First-principles data

According to DFT-PBEsol, titanium orthosilicate (TiSiO4) (space group Cmmm) has a polycrystalline transverse sound velocity of 5.934 km s⁻¹ and a Debye characteristic temperature from elastic data of 939.7 K.
According to DFT-PBE, the (001) surface plane of α-PdTi (9.8-Å-thick slab) has a ⟨dNN⟩ of 2.712 Å, a vertical distance between the film's topmost and bottommost nuclei of 7.593 Å and a minimum distance between any two atoms of 2.702 Å.
According to PBEsol+D3(BJ), Zn6P3BrCl2 (space group P31m) has a heat of formation of -0.26 eV/atom.
At the PBE+D3(BJ) level, an atomically thin sheet of ordered Mg0.5Zn0.5Cl2 (space group C2/m) (2-layer slab) shows an ionization potential of 7.87 eV.
At the DFT-PBE level, the (100) surface plane of tin antimonide (SnSb) (space group I-4m2) (5.9-Å-thick slab) shows an average DOS within approximately ±0.2 eV of the Fermi level of 0.509 states/eV per atom.
According to MACE-MPA-0 (machine-learned potential), the (001) surface plane of reidite (zirconium silicate) (space group I41/a) (7.8-Å-thick slab) has a γ_surf of 0.82 J/m2.
At the DFT-r2SCAN level, the (11-20) surface plane of MoW2N3 (space group P-6m2) (5.7-Å-thick slab) (remark: doubtful: it includes the strain energy of another functional's geometry) shows a γ_surf of 1.91 J/m2.
According to TPSS, neutral V_Bi (site 2 of 3) in a sheet of Bi3SbSe6 (supercell size: 20 atoms) has a calculated max. energy gap near EF of 0.546 eV and a calculated ε(lowest unoccupied) − ε(highest occupied) of 0.000 eV.